Computed values

a free-standing (011) film of 8 cation layers cut from polar orthorhombic (Pca21) HfO2, polar axis c, with 1 H2O taken up on each face per 37 Å² cell
functional: one-shot HSE06 on r²SCAN+rVV10 orbitals and geometries
remark: the same calculation in r2SCAN+rVV10 missed its lab check; includes the effect of the field from its faces' net charge; the bare film is only metastable; it may have no barrier to the lower form; only metastable
energy change from the bare film (per H2O taken up, negative if favorable): -1.865 eV

polar o-phase (Pca21) Hf<sub>0.5</sub>Zr<sub>0.5</sub>O<sub>2</sub> (100) film with 6 layers of metal ions and vacuum on both sides, polar axis c, Hf and Zr in alternate planes, with 1 × (3 O replaced by 2 N) on each face per 26 Å² cell
functional: HSE06 on r²SCAN+rVV10 geometries
remark: not checked against measurements; the bare film is only metastable
energy change from the bare film (per 3 O replaced by 2 N, taking up NH3 and giving off H2O, negative if favorable): 4.879 eV
change in ionisation energy from the bare film (from the bulk band edge, mean of both faces): 0.22 eV

polar o-phase (Pca21) ZrO<sub>2</sub> (001) film with 6 layers of metal ions and vacuum on both sides, polar axis c, with 1 × (O replaced by N on the positive face and O replaced by F on the negative face) per 27 Å² cell
functional: r²SCAN+rVV10
remark: not checked against measurements; rough, as the bare film leaves this phase
energy change from the bare film (per pair of charges put on the faces, taking up HF and NH3 and giving off H2O, negative if favorable): 2.324 eV

6-cation-layer free-standing (0001) slab of hexagonal wurtzite ZnO (P63mc), 2×2 cell, with 1 × (NH2⁻ added on the positive face and H⁺ added on the negative face) per 36 Å² cell
functional: r²SCAN on r²SCAN+rVV10 geometries
remark: not checked against measurements; unsure, as the film's gap is nearly or fully closed in r2SCAN+rVV10; includes the effect of the field from its faces' net charge; the bare film is only metastable
energy change from the bare film (per pair of charges put on the faces, taking up NH3, negative if favorable): -3.375 eV